HfO₂(1̄11) (monoclinic, hydroxylated, 2.3 terminal OH nm⁻² + 2.3 bridging OH nm⁻²), surface Hf atom (bonded to 6 O, and to C of the adsorbate; 1.9 Å below the adsorbate-free surface's top heavy atom) beside intact adsorbed CO, at a coverage of 0.76/nm²; HSE06 ΔSCF on r2SCAN+rVV10 geometries (remark: its lab check passed, but had no case like this; its calibration, in a metal, may not carry over; less sure for a transition metal in a compound); Hf 4f7/2 BE (vs. E_vac of the adsorbate-free surface, one-point calibration to experiment): 21.16 eV